Benchmark for Sn4P3 (R-3m)

### Lattice constant c
| source | value | notes |
|---|---|---|
| PBEsol | 35.11 Å | calculated |
| rev-vdW-DF2 | 35.75 Å | calculated |
| PBE | 36 Å | calculated |
| experiment | 35.331 Å | As3Sn4 type, X-ray diffraction |
| experiment | 35.33 Å | hR7 |
| experiment | 35.346 Å | Bi3Se4 type, XRD |
| experiment | 35.3 Å | Bi3Se4 type, XRD |

### Density
| source | value | notes |
|---|---|---|
| r²SCAN | 5.78 g/cm³ | calculated |
| rev-vdW-DF2 | 5.72 g/cm³ | calculated |
| r²SCAN+rVV10 | 5.87 g/cm³ | calculated |
| PBEsol | 5.96 g/cm³ | calculated |
| optB86b-vdW | 5.77 g/cm³ | calculated |
| PBE | 5.635 g/cm³ | calculated |
| experiment | 5.87 g/cm³ | As3Sn4 type, X-ray diffraction |

### Lattice constant a
| source | value | notes |
|---|---|---|
| PBE | 4.01 Å | calculated |
| rev-vdW-DF2 | 3.995 Å | calculated |
| PBEsol | 3.952 Å | calculated |
| experiment | 3.969 Å | Bi3Se4 type, XRD |
| experiment | 3.968 Å | hR7 |
| experiment | 3.967 Å | Bi3Se4 type, XRD |